First-principles data

Crystal  Space group  Case  Theory  Remark  Result  lab value
Ca3Ni6Cu2Al  C2/m  neutral Cu-site vacancy (VCu), 36-atom cell, chemical potentials of the pure elements  DFT-PBEsol  -  formation energy 1.20 eV  -
Hf2Se3Te  Pm  Bi replacing Se (BiSe) (site 2 of 3), 1 out of 12  r2SCAN+D3(BJ)  -  lattice constant a 6.520 Å; lattice constant b 3.813 Å; lattice constant c 6.537 Å; mean distance from the doped site to its 3 nearest neighbours 3.016 Å; change in volume per atom 0.814 %  -
Sn2SeTe  Pmc21  -  optB88-vdW  -  formation energy -0.40 eV/atom  -
TaCo4Cu  F-43m  Au substituting for Cu, 1 in 4  DFT (r2SCAN)  -  substitution energy -0.26 eV  -
Sc6PdSi2(10-10) surface  P-62m  thickness t = 18.9 Å  DFT (r2SCAN)  -  density of states within about 0.2 eV of the Fermi level 1.283 states/eV per atom  -
BaRh2In  R-3m  (10-10) surface, 8.0 Å film  optB88-vdW  -  work function 3.44 eV  -
Ti4TaAl5  P4/mmm  -  DFT-PBEsol  -  density of states within about 0.2 eV of the Fermi level 0.812 states/eV per atom; shear modulus (Hill average) 74.84 GPa; Young's modulus (Hill average) 188.2 GPa; elastic constant C11 241.8 GPa; elastic constant C12 55.29 GPa; elastic constant C13 95.55 GPa  -
Hf3ZrO8  I-42m  neutral O-site vacancy (VO) (next to 1 Hf and 1 Zr), 24-atom cell, chemical potentials of the pure elements  MACE-MPA-0+D3(BJ) (machine-learned potential)  -  formation energy 5.93 eV  -
alpha-quartz SiO2  P3121  neutral Si vacancy, 27-atom cell  DFT-PBEsol  -  calculated widest gap near the Fermi level 3.829 eV; calculated gap between filled and empty levels 0.207 eV  undoped SiO2 (quartz, P3121): band gap = 9.0 eV (approximate)
Hf2Ti3Rh  R-3m  neutral Rh-site vacancy (VRh), 24-atom cell, chemical potentials of the pure elements  GAM  doubtful: it includes the strain energy of another functional's geometry  formation energy 3.12 eV  -
Fe6PdNi5  Cmmm  (010) surface, 5.3 Å film  DFT (r2SCAN)  -  surface energy 2.57 J/m2  -
Co2Cu3Al2(11-20) surface  R3m  thickness t = 6.5 Å  SevenNet-l3i5 (machine-learned potential)  -  surface energy 1.49 J/m2  -